clean m-HfO2(001), surface Hf atom (bonded to 5 O, and to O of the adsorbate; 1.1 Å below the adsorbate-free surface's top heavy atom; one of 2 alike) beside intact adsorbed RuO4, surface concentration Γ = 0.95 nm⁻² by PBEsol ΔSCF on r2SCAN+rVV10 geometries (remark: its lab check passed, but had no case like this; the surface is metastable, as it has a lower form; a bond of the surface opens; less sure for a transition metal in a compound) → XPS chemical shift of Hf 4f7/2 from the substrate component -0.02 eV